When ScRh2Ge2 (#139) is calculated with r²SCAN, the ρ × λ (worst axis) is 20.1 ×10⁻¹⁶ Ω m².